PBEsol ΔSCF on r²SCAN+rVV10 geometries run on clean (111) surface of rhodium, Cl atom (bonded to Nb) of intact adsorbed NbCl5, areal coverage of 1.01 per square nanometer (remark: its lab check passed, but had no case like this; at best metastable, as a reacted form is lower; a charge-transfer final state, so the main line may lie higher) finished: core-level Cl 2p3/2 binding energy (from the Fermi level, calibrated to one measured line) = 197.57 eV
ωB97M-V/C-PCM//B3LYP-D4 run on the aqueous cleavage of the Ga-O bond of Ga(OH)2(H2O)-OIn(OH)2(H2O) (a cluster model of an oxide of In, Ga, Zn or Sn, such as IGZO or ITO) by HF, 3 further explicit waters, etchant at 1 mol/L, a path on which the metal first binds the new group (remark: this method missed its lab check; the metal has fewer neighbors than in many solids, so may react far more easily than its film; the metal may hold too few waters; ωB97M-V's barriers on metals are below measured ones; forms with a further bridge, which can be much lower, were left out) finished: Gibbs energy barrier at 25 °C (largest rise from the reactants or any minimum reached first) = 30.1 kJ/mol, log10 of the Eyring rate per bond in s⁻¹ (25 °C, 1 mol/L of etchant) = 7.5
r²SCAN ΔSCF on r²SCAN+rVV10 geometries run on OH-terminated α-cristobalite SiO2(101) bearing 4.9 single Si–OH groups per square nanometer, surface O atom (bonded to Si, and to Al of the adsorbate; 0.3 Å below the adsorbate-free surface's top heavy atom) beside the adsorbed product of the step O-H* + AlCl3 → O-AlCl2* + HCl, areal coverage of 0.61 per square nanometer (remark: its lab check passed, but had no case like this; the product may have lower forms) finished: core-level O 1s binding energy (from the vacuum level of the adsorbate-free surface, calibrated to one measured line) = 537.12 eV, core-level O 1s binding-energy shift (relative to the substrate's own line) = -0.85 eV, initial-state part of the O 1s shift (relative to the substrate's own line) = -0.76 eV, final-state (screening) part of the O 1s shift (relative to the substrate's own line) = -0.09 eV
r²SCAN+rVV10 run on Sn(NMe2)4 adsorbed on β-Si3N4(0001) with 6.0 NH2 and 6.0 NH per nm², coverage 0.67 per nm², intact (remark: not checked against measurements) finished: adsorption energy (negative if bound) = -0.91 eV
r²SCAN+rVV10 run on CoCp2 adsorbed on Si0.5Ge0.5(100)-(2×1), with one H on each dimer atom, coverage 0.82 × 10¹⁴ cm⁻², molecular state (remark: the gap nearly closes, so it's sensitive to the cell and method; one random arrangement of the alloy) finished: net Bader charge on the adsorbate = 0.05 e, vacuum level shift on adsorption = -0.39 eV, magnitude of the adsorbate's Hirshfeld spin moment = 0.92 μB
HSE06 (relaxed in HSE06) run on interstitial H in amorphous InGaZnO4 of low density (5.24 g/cm³), mean over sites (remark: a learned potential made the glass; not checked against measurements; in r2SCAN it would probably ionise first at some sites) finished: lowest single-hop barrier (charge -1, H moves among the metals) = 0.72 eV
a collision-limit estimate on ωB97M(2)//PBE0-D3(BJ) run on gas-phase reaction SnMe3(SiH3) → SnMe3 + SiH3 (remark: not checked against measurements) finished: log10 of an upper bound on the high-pressure rate constant in s⁻¹ (200 °C) = -13.0, log10 of an upper bound on the high-pressure rate constant in s⁻¹ (300 °C) = -7.5, log10 of an upper bound on the high-pressure rate constant in s⁻¹ (400 °C) = -3.7
r²SCAN+rVV10 run on bare molybdenum(110), reaction Hf(NMe2)4 → C8H23HfN4* + H* (by C-H scission; Hf(NMe2)4 = tetrakis(dimethylamido)hafnium) at a full inhibitor layer of butanal (bound by butanal → C4H7O* + ½ H2; 5.9 per nm²), less one molecule per cell,, 1.54 nm² of surface per supercell finished: reacting C-H distance at the transition state = 1.84 Å, reacting H-Mo distance at the transition state = 2.05 Å, reacting C-Mo distance at the transition state = 3.76 Å